Simulation summary

MnFeP2 [Pmc2_1]; r²SCAN; magnetic moment: 0.00 μB/atom
LaPrNd2O4Se3 [Amm2]; r²SCAN; electron m* (∥ a): 0.098 m_0; electron effective mass along b: 1.7 m_0; electron effective mass along the c axis: 3.1 m_0
CsMnO4 [Pnma]; r²SCAN; ΔE_hull: 0.0 meV atom⁻¹; energy of cohesion: 4.14 eV per atom; calculated density: 3.64 g/cc [expt.: density = 3.597 g/cm³ (orthorhombic)]
RbLuMnTe3 [Cmcm]; r2SCAN+rVV10; calculated bandgap: 1.74 eV
α-Bi2Ti4O11; GW (G0W0 from r2SCAN); calculated smallest direct gap: 4.16 eV; quasiparticle weight at the valence band maximum: 0.75; Z factor at the conduction band edge: 0.74; calculated band gap including spin-orbit coupling: 3.83 eV; calculated lowest direct bandgap including spin-orbit interaction: 4.15 eV [expt.: optical gap = 3.24 eV (monoclinic, powder, UV-Vis diffuse reflectance)]
Cs2MoBrCl6 [P-1]; HSE06; calculated bandgap: 1.21 eV
Li2IrCl6 [Pnnm]; HSE06; calculated bandgap: 1.22 eV
K3GdSi2O7 [P6_3/mcm]; r2SCAN + spin-orbit coupling; spin magnetization μ₀M: 0.40 T
AgV2(PO4)3 [R-3c]; HSE06; largest unsigned sphere-projected magnetic moment among vanadium sites: 0.81 μB
CaPt4Si12 [Im-3]; r²SCAN; zz component of the Ca electric-field-gradient tensor in its principal axis system: 0.00 ×10²¹ V/m²; zz component of the Si electric-field-gradient tensor in its principal axis system: 1.42 ×10²¹ V/m²; EFG asymmetry parameter η at the Si site: 0.63
AuSn2GeTe4 [P2/m]; r2SCAN+rVV10; spectral extent of optical hyperbolicity: 0.00 eV; ⟨ε_2^inter⟩ (800–2500 nm): 61
ScTa2Ru3 [P4/mmm]; r²SCAN; Sc 3d projected DOS at the Fermi level (states/eV per Sc atom): 0.13; Ta 5d projected DOS at the Fermi level (states/eV per Ta atom): 0.49; Ru 4d projected DOS at the Fermi level (states/eV per Ru atom): 0.41
C12H20N2NiO12 [P-1]; r2SCAN+U+rVV10; opposite-spin valence band edge below the VBM: 0.02 eV; conduction band edge splitting ΔE_c between spin channels: 0.00 eV
Rb2ScInTe4 [I-42m]; r2SCAN+rVV10; effective mass of holes in the a–b plane: 1.2 m_0; hole eff. mass (c direction): 2.9 m_0
Hf5In2C3 [R-3m]; r²SCAN; free-carrier plasma energy without interband screening: 3.80 eV; lowest bare plasma energy over all polarisations: 1.48 eV; lowest plasmon energy: 15.73 eV; solar energy absorption of an opaque layer: 48 %; luminous transmittance T_lum for a 10 nm thin film: 26 %; spectral extent of optical hyperbolicity: 0.00 eV
TlLuSe2 [R-3m]; r2SCAN+rVV10; C11: 87.8 GPa; C12: 23.5 GPa; C13: 31.3 GPa; C33: 86.2 GPa; C44: 31.5 GPa; C14: 12.6 GPa
Cu3As4O6F6 [I23]; r2SCAN+U; magnetic moment: 0.00 μB/atom
Sc2ZrCo9 [R-3m]; r²SCAN; maximum ρλ over the transport axes: 15.0 ×10⁻¹⁶ Ω m²; spin polarization P of the electric current: 57 %
YMgAg4Al2 [R-3m]; r²SCAN; interband ε_2 at 3 eV: 14; interband ε_2 at 5 eV: 4.7
Cs2Li2ZnF6 [R-3m]; r²SCAN; in-plane (ab) electron effective mass: 0.55 m_0; electron effective mass along the c axis: 0.51 m_0
SnIrSe3 [P2_1/m]; r2SCAN+rVV10; interband ε_2 at 0.5 eV: 7.2; interband ε_2 at 0.75 eV: 7.4; interband ε_2 at 1 eV: 12; interband ε_2 at 1.25 eV: 13; interband ε_2 at 1.5 eV: 13; interband ε_2 at 2 eV: 14
PdAu6Zn8 [R-3]; r²SCAN; plasma frequency ω_p: 5.60 eV; rms Fermi velocity ⟨v_F²⟩^(1/2): 8.23 ×10⁵ m/s; product of resistivity and mean free path: 13.7 ×10⁻¹⁶ Ω m²; smallest intraband plasma frequency: 5.30 eV; Drude plasma energy (maximum over directions): 6.17 eV; ρλ along the most favorable axis: 12.1 ×10⁻¹⁶ Ω m²
Ta2NbIr [P4_2/mmc]; r²SCAN; volume per atom: 17.0 A^3/atom
TbCoSi [Pnma]; r²SCAN; C44: 87.8 GPa; C55: 66.2 GPa; C66: 88.0 GPa